Simulation summary

Task: estimate the PBEsol on r2SCAN+rVV10 geometries result for Si substituting for Al at the 180° domain wall on (11$\bar{2}$0) in wurtzite AlN ((11-20) armchair IDB, defect in the +1 charge state, 107 Å² of wall per defect, wall constrained to stay flat while moving) (remark: not checked against measurements).
Answer: domain-wall motion barrier without the defect, for the same wall area 1.873 eV

Q: What does HSE06 on r2SCAN+rVV10 geometries give for Si substituting for Hf at the 180° domain wall on (100) in ferroelectric orthorhombic (Pca2_1) Hf$_{0.5}$Zr$_{0.5}$O$_2$ (with the tetragonal pattern reversed and the polar layers in register, cations ordered in planes that alternate along c, charge 0, defect at (0, 0, 0) of the non-polar parent's cell, one defect per 51 Å² of wall, wall moving with oxygen crossing the cation plane) (remark: not checked against measurements)?
A: The domain-wall motion barrier without the defect, for the same wall area is 0.106 eV.